We ran PET-OMat-S (machine-learned potential) on RhCoAl2 (space group P4/mmm, No. 123) (P4/mmm ordered phase, 67% dissimilar pairs) and found that its G_VRH is 89.45 GPa, its Hill-averaged Young's modulus is 230.2 GPa, its highest zone-center phonon frequency of the computed cell is 424.1 1/cm, its energy relative to the Fm-3m ordering is -0.681 meV per atom, its Poisson's ratio νH in the Hill approximation is 0.287 and its longitudinal acoustic velocity (polycrystalline average) is 6.496 km/s.